Simulation summary

Q: What does SCAN give for TaNbC2 (space group P-3m1)?
A: The density of states within about 0.4 eV of the Fermi energy is 0.406 states/eV per atom.

Task: estimate the PBE result for ordered Ta₀.₇₅Nb₀.₂₅C (space group I4/mmm, No. 139).
Answer: density of states within about 0.4 eV of the Fermi energy 0.327 states/eV per atom

Task: estimate the optB88-vdW result for NbSiC₂ (space group P6₃mc, No. 186).
Answer: density of states within about 0.4 eV of the Fermi energy 0.410 states/eV per atom

Task: estimate the PBEsol result for Ta₃Hf₂C₅ (space group C2/m, No. 12).
Answer: density of states within about 0.4 eV of the Fermi energy 0.260 states/eV per atom

Q: What does r2SCAN+rVV10 give for Fe₂AsI (space group P4mm, No. 99)?
A: The density of states within about 0.4 eV of the Fermi energy is 0.569 states/eV per atom, the spin polarization near E_F is -10.98 % and the largest atomic spin magnetic moment is 2.728 μB.

Task: estimate the r2SCAN result for CoNiSi2 (space group Pmc21).
Answer: density of states within about 0.4 eV of the Fermi energy 0.301 states/eV per atom

Task: estimate the PBE result for an Ag dopant on a Ni site (Ag_Ni) in Ni₃CoSi₈ (space group Pm-3m, No. 221) (1 out of 6).
Answer: density of states within about 0.4 eV of the Fermi energy 0.256 states/eV per atom

Q: What does PBEsol give for an O dopant on a C site (O_C) in Mo₃TiC₂N₂ (space group P-3m1, No. 164) (O doping level: 25%)?
A: The density of states within about 0.4 eV of the Fermi energy is 0.398 states/eV per atom.

Task: estimate the LDA result for a N dopant on a C site (N_C) (site 4 of 4) in ordered Sn₀.₂₅Si₁.₂₅Ge₀.₅C (space group P3m1, No. 156) (1 out of 12).
Answer: density of states within about 0.4 eV of the Fermi energy 0.190 states/eV per atom

Task: estimate the PBE result for F substituting for O (next to 1 Nb and 2 V) in Nb2WVO8 (space group P2/m) (12.5% F) (remark: doubtful: the cell's symmetry or starting geometry may have kept it from a lower structure).
Answer: density of states within about 0.4 eV of the Fermi energy 0.430 states/eV per atom, spin polarization near E_F 23.72 %, net magnetic moment of the simulation cell (spin only) 1.715 μB and largest atomic spin magnetic moment 1.532 μB

Q: What does PBEsol give for a Co dopant on a Fe site (Co_Fe) in Heusler SnFe₂Ti (space group Fm-3m, No. 225) (Co doping level: 12.5%)?
A: The density of states within about 0.4 eV of the Fermi energy is 0.460 states/eV per atom, the net magnetic moment of the simulation cell (spin only) is 0.874 μB and the largest atomic spin magnetic moment is 0.720 μB.

Q: What does PBEsol give for N substituting for C (site 2 of 3) in HfTaNbC3 (space group Imm2) (16.7% N)?
A: The density of states within about 0.4 eV of the Fermi energy is 0.274 states/eV per atom.

Q: What does PBEsol give for TaWN2 (space group P-6) (remark: doubtful: the average over energy may be far from the value at the Fermi level itself, and can even change the other way)?
A: The density of states within about 0.4 eV of the Fermi energy is 0.451 states/eV per atom.

Task: estimate the r2SCAN result for Co₂YB₂ (space group Fmmm, No. 69).
Answer: density of states within about 0.4 eV of the Fermi energy 0.340 states/eV per atom

Task: estimate the PBEsol result for a neutral Al monovacancy (V_Al) in Bi₃AlGa₂ (space group P3m1, No. 156) (24 atoms/cell) (remark: doubtful).
Answer: density of states within about 0.4 eV of the Fermi energy 0.366 states/eV per atom

Task: estimate the PBEsol result for a W dopant on a Re site (W_Re) (site 3 of 3) in Re₇B₃ (space group P6₃mc, No. 186) (W doping level: 3.57%).
Answer: density of states within about 0.4 eV of the Fermi energy 0.505 states/eV per atom